crystal & space group & system & method & electron work function [eV] \\
\hline
Mg$_8$LaSb$_6$ & R$\bar{3}$ & (10$\bar{1}$1) face, 13.3 Å thin film & SCAN+rVV10 & 3.91 \\